DFT results

Task: estimate the PBEsol on rescaled r2SCAN geometries result for cleavage fracture on (111) planes in aluminium (Fm-3m) (fracture between adjacent planes of atoms initially 2.30 Å apart) (remark: not checked against measurements).
Answer: relaxed work of separation W_sep in the 1×1 surface cell (both surfaces combined) 1.945 J m-2, rigid W_sep (both faces together, unrelaxed) 1.948 J m-2 and peak cohesive stress in unrelaxed cleavage, approximated by the stress at r2SCAN's peak-stress opening 12.3 GPa